Computed values

formula, symmetry, system, theory, result
Al1 Ga1 N1 P1, "Cm, #8", -, PET-OMAD-S (machine-learned potential), lowest q = 0 optical phonon frequency ν_opt (minus sign if imaginary) 84.52 1/cm
KNa2CoF6, Fm-3m, -, DFT-PBEsol, net magnetic moment μ 0.40 μB per atom
As2 Ga1 In2 P1, "P-4m2, #115", "neutral Ga_In (next to 2 As and 2 P), vs. pure elements, 24 atoms/cell", DFT-PBEsol, formation enthalpy -0.25 eV
Mo1 Se1 Te1, "P-3m1, #164", -, revTPSS, computed minimum vertical band gap 1.234 eV
WGeSi, -, "(110) film, about 12 Å thick", rSCAN, workfunction 4.43 eV
ZrTiO4, I-4m2, "(100) surface, 5.9 Å film", DFT-PBE, ionization energy 6.64 eV
Si2GeO6, C222, -, SevenNet-l3i5 (machine-learned potential), atomic volume 14.9 Å3/atom
Al4N3P, P3m1, "Ge substituting for P, 1 in 4", PET-MAD-S 1.6 (machine-learned potential), energy of substitution 1.37 eV